According to GGA-PBEsol, LiNbRhTl (F-43m, cubic) has a volume of 15.7 Å3/atom.
At the LDA level, Ba$_{2}$Bi$_{2}$O$_{2}$Se$_{3}$ (C2/m, monoclinic) shows a heat of formation of -1.72 eV atom⁻¹.
At the HSE level, GeSe (Cmcm, orthorhombic) shows an average DOS within approximately ±0.2 eV of the Fermi level of 0.026 states/eV per atom.
At the HSE level, Ta$_{2}$CuAl$_{5}$ (P4/mmm, tetragonal) shows an average DOS within approximately ±0.2 eV of the Fermi level of 0.349 states/eV per atom.
According to HSE, LiFe$_{2}$Si (Fm-3m, cubic) (remark: doubtful) has a volume of 12.5 Å3/atom.
According to GGA-PBEsol, Lu$_{2}$ScSn$_{3}$O$_{6}$ (C2/m, monoclinic) has an average DOS within approximately ±0.4 eV of the Fermi level of 0.128 states/eV per atom, a modulus of rigidity (Hill average) of 51.06 GPa, a modulus of elasticity (Hill average) of 133.9 GPa, a maximum zone-centre phonon frequency ω$_{max}$ of the modelled cell of 564.4 1/cm, a ΔH$_{mix}$ relative to ScSnO$_{2}$ (R-3m) and LuSnO$_{2}$ (R-3m) of 2.942 meV/atom and a Poisson's ratio (Voigt–Reuss–Hill average) of 0.311.
At the r²SCAN level, VMoAs$_{2}$ (P-3m1, trigonal) (at the lattice parameters of VMoP$_{2}$) shows an electrical resistivity at 300 K of 21.1 uOhm cm.
At the LDA (VWN) level, MgAgAl$_{4}$ (C2/m, monoclinic) shows an average DOS within approximately ±0.2 eV of the Fermi level of 0.368 states/eV per atom.
According to GGA-PBEsol, Pb6S2TeSe3 (Amm2) has a volume of 28.5 Å3/atom.
According to EAM (force field), MoAu$_{2}$ (Fd-3m, cubic) (remark: doubtful: the cell is unstable against strain in DFT) has an isotropic aggregate V$_{P}$ of 4.613 km/s, a v$_{t}$ (polycrystal) of 2.111 km/s and an elastic Debye temperature θ$_{D}$ of 274.9 K.
According to GGA-PBEsol, zinc-blende GaP (F-43m) has a Poisson's ratio (Voigt–Reuss–Hill average) of 0.241, a H$_{V}$ (empirical estimate) of 8.084 GPa, an isotropic aggregate V$_{P}$ of 6.136 km/s, a v$_{t}$ (polycrystal) of 3.585 km/s and an elastic Debye temperature θ$_{D}$ of 435.6 K. In the lab, GaP (F-43m) shows a Poisson's ratio of 0.31 (single crystal), a Knoop hardness of 9.45 GPa (25 g load, varies by ±1550 MPa with indenter orientation), a longitudinal speed of sound of 6.32 km/s (298 K), a transverse speed of sound of 3.75 km/s and a Debye temperature of 446 K (300 K).
According to GGA-PBEsol, AgMgBO$_{3}$ (P-1, triclinic) has a volume of 10.9 Å3/atom.